Simulation summary

r2SCAN+rVV10 run on a-Si0.59Al0.2Li0.12Y0.09Ox (remark: a learned potential made the glass) finished: density = 2.690 g/cc, E-modulus = 79.982 GPa, mean number of nearest neighbours around a cation = 4.254, average bond length = 1.798 Å, formation energy relative to the pure elements = -3.052 eV atom⁻¹
r2SCAN+rVV10 run on amorphous Sn68Al19Zn7Ga6 oxide (remark: a learned potential made the glass) finished: density = 5.928 g/cc, E-modulus = 130.145 GPa, mean number of nearest neighbours around a cation = 5.505, average bond length = 2.013 Å, formation energy relative to the pure elements = -1.994 eV atom⁻¹
r2SCAN+rVV10 run on a-TiGeOx (Ti:Ge = 64:36) (remark: a learned potential made the glass) finished: density = 3.945 g/cc, E-modulus = 89.740 GPa, mean number of nearest neighbours around a cation = 4.895, average bond length = 1.864 Å, formation energy relative to the pure elements = -2.712 eV atom⁻¹
r2SCAN+rVV10 run on amorphous Si81La14Al5 oxynitride with 56% N (remark: a learned potential made the glass; this method failed its lab check; its conductivities tend to be low) finished: harmonic Allen-Feldman heat conductivity at 300 K = 0.970 W/m-K, coefficient of thermal diffusivity at 300 K = 0.489 mm²/s